DFT results

Calculations on CdZn3Se2Te2 (Pm) with r2SCAN meta-GGA yield an electron band mass of 0.11 mₑ.
With DFT (PBE), we obtain for YSc2InN4 (yttrium scandium indium nitride) (R3m) ((0001)-plane biaxial strain: +0.75%) an electron band mass of 0.43 mₑ.
With rev-vdW-DF2, we obtain for MgGeO2 (Cmc21) an electron band mass of 0.42 mₑ.
Calculations on w-BN (P63mc) (+1.6% biaxial strain in the (11-20) plane) with vdW-DF-cx yield an electron band mass of 0.42 mₑ.
Calculations on ordered ZnS0.8Se0.2 (R3m) with DFT (PBEsol) yield an electron band mass of 0.15 mₑ.
With DFT (PBEsol), we obtain for Sr2TiZrO6 (strontium titanium zirconium oxide) (P4/mmm) an electron band mass of 0.59 mₑ.
Calculations on CdMgGa4O8 (cadmium magnesium gallium oxide) (F-43m) ((001)-plane biaxial strain: +1%) with DFT (PBEsol) yield an electron band mass of 0.24 mₑ.
Calculations on Sc2InAlO6 (scandium indium aluminum oxide) (R3) (+2% (0001) biaxial strain, out-of-plane dimension fixed) with DFT (PBE) yield an electron band mass of 0.44 mₑ.
Calculations on SnGe2N4 (Imma) ((001)-plane biaxial strain: -1%) with r²SCAN+rVV10 yield an electron band mass of 0.18 mₑ.
Calculations on Ba2HfPbO6 (barium hafnium lead oxide) (P4/mmm) ((001)-plane biaxial strain: +0.75%) with SCAN yield an electron band mass of 0.20 mₑ.
With DFT (PBE), we obtain for Sc2GaIn3N6 (scandium gallium indium nitride) (Cm) ((100)-plane biaxial strain: -2%) an electron band mass of 0.20 mₑ.
Calculations on arsenic trisulfide (P-1) (-1.5% uniaxial deformation along [100]) with DFT-LDA yield an electron band mass of 0.62 mₑ.